Simulation summary

BGa2InP4 in R3m | DFT-PBEsol | volume 19 Å³ per atom